Calculated properties

Calculations on neutral helium at an interstitial site (Heᵢ) in InPd (P6/mmm) (In-rich limit, 36-atom supercell) with SOGGA (remark: doubtful: it includes the strain energy of another functional's geometry) yield a defect formation energy of 0.53 eV.

With rVV10, we obtain for Nb2W2O11 (R-3m) (remark: doubtful) a hole mass (harmonic mean over directions) of 2.611 m_e.

With PBEsol, we obtain for Pb4MgSe4S (I4) an energy of formation of -0.67 eV per atom.

Calculations on the (112̄0) facet of CaNbO₃ (R3c) (8.3 Å thin film) with r2SCAN yield a surface energy of 1.34 J/m².

With r²SCAN+D3(BJ)-ATM, we obtain for the (010) facet of Cd₂CuGaS₄ (Cm) (9.7 Å thin film) a calculated smallest direct gap of 1.124 eV.

Calculations on a neutral tellurium-on-sulfur antisite (TeS) in Cd₂STe₃Zn₂ (Pm) (32-atom simulation cell, with respect to the elemental phases) with r²SCAN+rVV10 yield a defect formation energy of 0.82 eV.

With DD-r²SCANH, we obtain for cobalt at the niobium position (CoNb) in Mg₃Nb₆O₁₁ (P3̄m1) (on 1 of 12 sublattice sites) a calculated widest gap near the Fermi level of 1.076 eV, a calculated gap between filled and empty levels of 1.076 eV, a net spin moment of the cell of 2 μB and a largest spin moment on one atom of 2.214 μB.

Calculations on the (010) facet of C₄NZr₅ (Immm) (4.6 Å thin film) with r²SCAN+SOC yield a work function of 2.63 eV.